## melt-quenched amorphous InGaZnO<sub>4</sub> (quench rate 3 K/ps), O atom (bonded to 2 Ga and 1 Zn; 2.29 Å from the defect) at interstitial H (charge -1; as a hydroxyl; nearest metals Zn at 2.5 Å, Ga at 2.7 Å, Ga at 2.8 Å, Zn at 2.8 Å and In at 2.9 Å)
LAK on r2SCAN geometries results
remark: such values missed their lab check; a learned potential made the glass; metals trap two of the electrons, and in HSE06 such forms are almost never as stable as charge +1
¹⁷O quadrupole coupling constant (C_Q): 4.50 MHz

## amorphous gallium zinc oxide with an atomic Ga:Zn ratio of 2:1, O atom (bonded to 3 Ga; 2.91 Å from the defect) at an O vacancy (charge 0; the missing O was bonded to 3 Ga; nearest metals Ga at 1.4 Å, Ga at 1.6 Å, Ga at 2.3 Å, Ga at 3.4 Å and Zn at 3.4 Å)
LAK on r2SCAN geometries results
remark: such values missed their lab check; a learned potential made the glass
¹⁷O quadrupole coupling constant (C_Q): 4.83 MHz

## am-Ga<sub>2</sub>O<sub>3</sub>, O atom (bonded to 3 Ga; 2.89 Å from the defect) at an O vacancy (charge 0; the missing O was bonded to 3 Ga; nearest metals Ga at 1.4 Å, Ga at 1.5 Å, Ga at 2.3 Å, Ga at 3.2 Å and Ga at 3.6 Å)
HSE06 on r2SCAN geometries results
remark: such values missed their lab check; a learned potential made the glass
¹⁷O quadrupole coupling constant (C_Q): 4.05 MHz

## amorphous indium gallium zinc oxide with an atomic ratio of In:Ga:Zn = 2:1:1, O atom (bonded to 1 In and 2 Ga; 2.74 Å from the defect) at an O vacancy holding one H (charge +1; as H on metal; the missing O was bonded to 3 In and 1 Ga; nearest metals In at 2.0 Å, Ga at 2.0 Å, In at 2.7 Å, In at 3.3 Å and Ga at 3.6 Å)
LAK on r2SCAN geometries results
remark: such values missed their lab check; a learned potential made the glass
¹⁷O quadrupole coupling constant (C_Q): 4.55 MHz

## amorphous indium gallium zinc oxide with an atomic ratio of In:Ga:Zn = 3:2:1, O atom (of a hydroxyl; neighbours Ga at 1.87 Å (which has 4 O), In at 2.07 Å (6 O); H at 1.019 Å; 1.02 Å from the defect) at interstitial H (charge +1; as a hydroxyl; nearest metals Ga at 2.4 Å, In at 2.6 Å, In at 2.9 Å, In at 2.9 Å and In at 3.1 Å)
r2SCAN results
remark: such values missed their lab check; a learned potential made the glass; includes a lasting rearrangement of the glass
¹⁷O quadrupole coupling constant (C_Q): 5.27 MHz
EFG asymmetry parameter η: 0.54

## amorphous indium gallium oxide with an atomic In:Ga ratio of 1:5, O atom (bonded to 3 Ga; 3.80 Å from the defect) at an O vacancy holding one H (charge -1; as H on metal; the missing O was bonded to 3 Ga; nearest metals Ga at 2.1 Å, Ga at 2.2 Å, Ga at 2.3 Å, Ga at 3.1 Å and Ga at 3.7 Å)
HSE06 on r2SCAN geometries results
remark: such values missed their lab check; a learned potential made the glass; metals trap two of the electrons, and in HSE06 such forms are almost never as stable as charge +1; includes a lasting rearrangement of the glass
¹⁷O quadrupole coupling constant (C_Q): 5.57 MHz

## amorphous indium gallium zinc oxide with an atomic ratio of In:Ga:Zn = 1:3:2, O atom (bonded to 2 Ga and 1 Zn; 3.48 Å from the defect) at an O vacancy holding two H (charge 0; as two H on metals; the missing O was bonded to 2 Ga and 1 Zn; nearest metals Ga at 1.7 Å, Zn at 2.0 Å, Ga at 2.0 Å, Ga at 3.1 Å and In at 3.4 Å)
r2SCAN results
remark: such values missed their lab check; a learned potential made the glass
¹⁷O quadrupole coupling constant (C_Q): 5.87 MHz
EFG asymmetry parameter η: 0.18

## amorphous In-Ga oxide (In:Ga = 2:1), O atom (bonded to 3 In and 1 Ga at 1.90 to 2.44 Å), defect-free, quenched sample 1
r2SCAN with semicore states results
remark: such values missed their lab check; a learned potential made the glass
¹⁷O quadrupole coupling constant (C_Q): -2.62 MHz

## amorphous indium gallium zinc oxide with an atomic ratio of In:Ga:Zn = 2:3:1, O atom (bonded to 2 In, 1 Ga and 1 Zn at 1.86 to 2.25 Å), pristine structure from quench run 2
r2SCAN with semicore states results
remark: such values missed their lab check; a learned potential made the glass
¹⁷O quadrupole coupling constant (C_Q): 3.18 MHz

## amorphous indium gallium oxide with an atomic In:Ga ratio of 3:1, O atom (bonded to 3 In; 3.48 Å from the defect) at an O vacancy holding one H (charge +1; as H on metal; the missing O was bonded to 2 In and 1 Ga; nearest metals Ga at 1.8 Å, In at 2.6 Å, In at 2.6 Å, Ga at 2.9 Å and In at 3.6 Å)
LAK on r2SCAN geometries results
remark: such values missed their lab check; a learned potential made the glass
¹⁷O quadrupole coupling constant (C_Q): 5.08 MHz

## amorphous indium zinc oxide with an atomic In:Zn ratio of 5:1, O atom (bonded to 3 In and 1 Zn at 2.13 to 2.19 Å), pristine structure from quench run 2
r2SCAN with semicore states results
remark: such values missed their lab check; a learned potential made the glass
¹⁷O quadrupole coupling constant (C_Q): 3.11 MHz

## amorphous indium gallium zinc oxide with an atomic ratio of In:Ga:Zn = 4:2:3, O atom (bonded to 2 In and 1 Ga; 2.76 Å from the defect) at an O vacancy holding one H (charge -1; as H on metal; the missing O was bonded to 2 In and 1 Ga; nearest metals In at 1.9 Å, In at 2.1 Å, Ga at 2.9 Å, In at 3.1 Å and Ga at 3.2 Å)
LAK on r2SCAN geometries results
remark: such values missed their lab check; a learned potential made the glass; it may ionize in a larger cell; metals trap two of the electrons, and in HSE06 such forms are almost never as stable as charge +1; includes a lasting rearrangement of the glass
¹⁷O quadrupole coupling constant (C_Q): 4.17 MHz

## amorphous indium zinc oxide with an atomic In:Zn ratio of 1:1, O atom (bonded to 4 Zn; 3.74 Å from the defect) at an O vacancy holding two H (charge +2; as one H on metal and a hydroxyl; the missing O was bonded to 3 In and 1 Zn; nearest metals Zn at 1.9 Å, In at 2.2 Å, In at 2.2 Å, In at 2.7 Å and Zn at 3.3 Å)
r2SCAN results
remark: such values missed their lab check; a learned potential made the glass; the structure isn't a minimum in HSE06
¹⁷O quadrupole coupling constant (C_Q): 2.36 MHz
EFG asymmetry parameter η: 0.12

## amorphous indium gallium zinc oxide with an atomic ratio of In:Ga:Zn = 2:1:2, O atom (bonded to 2 In, 1 Ga and 1 Zn; 2.87 Å from the defect) at interstitial H (charge +1; as a hydroxyl; nearest metals Ga at 2.3 Å, Zn at 2.5 Å, In at 2.5 Å, Ga at 2.6 Å and Zn at 2.9 Å)
LAK on r2SCAN geometries results
remark: such values missed their lab check; a learned potential made the glass
¹⁷O quadrupole coupling constant (C_Q): 2.53 MHz

## amorphous indium zinc oxide with an atomic In:Zn ratio of 2:1, O atom (bonded to 3 In; 3.34 Å from the defect) at an O vacancy holding one H (charge -1; as H on metal; the missing O was bonded to 3 In; nearest metals In at 1.5 Å, In at 2.1 Å, In at 2.4 Å, Zn at 2.4 Å and In at 3.6 Å)
HSE06 on r2SCAN geometries results
remark: such values missed their lab check; a learned potential made the glass; it may ionize in a larger cell; metals trap two of the electrons, and in HSE06 such forms are almost never as stable as charge +1; includes a lasting rearrangement of the glass
¹⁷O quadrupole coupling constant (C_Q): 4.12 MHz

## amorphous gallium zinc oxide with an atomic Ga:Zn ratio of 5:1, O atom (bonded to 3 Ga at 1.84 to 1.94 Å) (the 2nd highest in coupling of 3 such), pristine structure from quench run 1
LAK on r2SCAN geometries results
remark: such values missed their lab check; a learned potential made the glass
¹⁷O quadrupole coupling constant (C_Q): 5.75 MHz